Within r2SCAN+rVV10 with HSE06 band edges, bixbyite-structured Sc$_{2}$O$_{3}$(110) covered by V(110) is found to have an electron injection barrier of 1.40 eV.

Within r2SCAN+rVV10 with HSE06 band edges, Pt(111) on TeO2(101) (paratellurite structure) is found to have an electron injection barrier of 2.14 eV.

the interface between Ir and Si(110) was studied in r2SCAN with HSE06 band edges, where its electron injection barrier equals 0.617 eV and its hole injection barrier equals 0.502 eV. Experiment gives Ir on Si a Schottky barrier for electrons of 0.77 eV (300 K, n-type, highest reported value) and a Schottky barrier for holes of 0.25 eV ((001) face, laterally homogeneous, image-force corrected, I/V).

P-31c Ti6O(0001) on F-43m GaSb(111)A was studied in r2SCAN+rVV10 with HSE06 band edges (remark: this method failed a lab check: a barrier's change between two metals on one substrate), where its electron injection barrier equals 0.247 eV and its hole injection barrier equals 0.368 eV.